First-principles data

| compound | symmetry | case | functional | remark | result |
|---|---|---|---|---|---|
| Co3PdNi4 | Pm | Fe substituting for Co (next to 6 Co, 5 Ni and 1 Pd), 1 in 12 | HISS | doubtful: the cells may be in different spin or electronic states, so their differences needn't come from the stated change | DOS near E_F (about ±0.4 eV) 0.210 states/eV per atom; spin polarisation near the Fermi level -3.18 %; total spin moment m_s of the cell 38.43 μ_B; maximum local spin moment 3.350 μ_B |
| hexagonal B₂V | - | substitutional Te impurity at the B site (Te_B), 6.25% Te | HSE06 hybrid DFT | - | DOS near E_F (about ±0.4 eV) 0.397 states/eV per atom |
| MoPd2Ge3 | Pmc21 | neutral Pd-on-Ge antisite (next to 2 Ge, 1 Mo and 5 Pd), 24-atom cell | DFT (PBEsol) | - | DOS near E_F (about ±0.4 eV) 0.406 states/eV per atom |
| Bi₈Pd₃Pt | R3̄, No. 148 | substitutional Ge impurity at the Bi site (Ge_Bi) (next to 1 Bi and 3 Pd), 1 in 16 | HSE06 hybrid DFT | - | DOS near E_F (about ±0.4 eV) 0.369 states/eV per atom |
| Sc2S | P4/nmm | - | DFT (PBEsol) | - | DOS near E_F (about ±0.4 eV) 0.793 states/eV per atom |
| GaMg₂SnSr₂ | P2₁/m, No. 11 | - | r2SCAN meta-GGA | - | DOS near E_F (about ±0.4 eV) 0.418 states/eV per atom |
| YScAgCu | P4mm | - | HSE06 hybrid DFT | - | DOS near E_F (about ±0.4 eV) 0.572 states/eV per atom |
| YRu2GeC | Cmcm | La substituting for Y, 16.7% La | r2SCAN meta-GGA | - | DOS near E_F (about ±0.4 eV) 0.580 states/eV per atom |
| AlAu₄Mg₂Sc | R3̄m, No. 166 | neutral Al monovacancy (V_Al), 32-atom cell | r2SCAN+SOC | - | DOS near E_F (about ±0.4 eV) 0.387 states/eV per atom |
| Sc6P3As2Sb | P-1 | Sr substituting for Sc (next to 2 As, 3 P and 1 Sb), 1 in 18 | r2SCAN meta-GGA | - | DOS near E_F (about ±0.4 eV) 0.159 states/eV per atom |
| BaGaSnSb3 | P21/m | - | AM05 | - | DOS near E_F (about ±0.4 eV) 0.239 states/eV per atom |
| Au8In3 | C2/m | neutral H interstitial, 33-atom cell | DFT (PBEsol) | - | DOS near E_F (about ±0.4 eV) 0.276 states/eV per atom |
| Au₅BiMg | P4/mmm, No. 123 | neutral Au-on-Bi antisite (Au_Bi), 28-atom cell | DFT (PBEsol) | - | DOS near E_F (about ±0.4 eV) 0.353 states/eV per atom |
| Co₃Ni₃Pd | I4mm, No. 107 | - | DFT (PBEsol) | - | DOS near E_F (about ±0.4 eV) 1.232 states/eV per atom; spin polarisation near the Fermi level -63.86 %; maximum local spin moment 1.811 μ_B |
| Co₂NiPt | P4/mmm, No. 123 | neutral Pt monovacancy (V_Pt), 32-atom cell | GAM | - | DOS near E_F (about ±0.4 eV) 1.217 states/eV per atom; spin polarisation near the Fermi level -76.48 %; total spin moment m_s of the cell 39.31 μ_B; maximum local spin moment 1.987 μ_B |
| Nb3Rh | Pm-3n | Cd substituting for Rh, 12.5% Cd | r2SCAN meta-GGA | - | DOS near E_F (about ±0.4 eV) 0.877 states/eV per atom |